Simulation summary

We ran r²SCAN on Y3Mg3PdAu2 (P-62m) and found that its ⟨V_Bader⟩(Y) is 17.2 Å³, its ⟨V_Bader⟩(Mg) is 8.1 Å³, its ⟨V_Bader⟩(Pd) is 44.1 Å³ and its ⟨V_Bader⟩(Au) is 40.5 Å³.